DFT results

Crystal	Symmetry	System	Functional	Remark	Result
Sn$_3$Ge$_5$C$_2$	No. 44	substitutional Sb impurity at the Ge site (Sb$_{\mathrm{Ge}}$) (next to 2 Ge and 2 Sn), 1 in 25	DFT (r2SCAN)	-	cell length a 3.873 angstrom; cell parameter along the b axis 3.930 angstrom; c-axis lattice parameter 28.17 angstrom; avg. dopant–NN distance (4 neighbors) 2.682 angstrom; change in average atomic volume 1.203 %
La2Pd2Cu	Immm	(100) surface, 4.5 Å film	DFT (PBEsol)	-	surface energy σ 1.15 J/m^2
Si$_7$Ge$_4$Sn$_3$	No. 8	neutral Sn-on-Si antisite (Sn$_{\mathrm{Si}}$) (site 5 of 7), 42-atom cell, from the pure elements	DFT (PBEsol)	-	ΔE$_f$ 0.27 eV
indium aluminum gallium phosphide In$_6$AlGa$_3$P$_{10}$	No. 5	-	DFT (r2SCAN)	-	conduction-band effective mass 0.12 mₑ
manganese selenide MnSe	No. 119	substitutional Al impurity at the Mn site (Al$_{\mathrm{Mn}}$), 1 in 16	DFT (PBEsol)	-	substitutional energy -0.35 eV
iron gallium phosphide Fe$_5$GaP	No. 123	substitutional Ni impurity at the Fe site (Ni$_{\mathrm{Fe}}$) (12-fold site), 1 in 20	PBEsol+DMFT	-	largest screened d-shell local moment in the paramagnetic phase 2.167 μ_B; highest instantaneous on-site magnetic moment of the d electrons 2.508 μ_B
SrCu3Si2	P63/mmc	(10-10) surface, 3.5 Å film	vdW-DF-cx	doubtful	work function φ 3.29 eV
Ta2TiSi2C5	P3m1	B substituting for C (next to 4 Si), 1 in 15	r2SCAN+SOC	-	substitutional energy 0.76 eV